DFT-r2SCAN predicts that a (001)-oriented Os1 Zr3 surface [I-42m] has a surface energy γ of 1.73 J/m².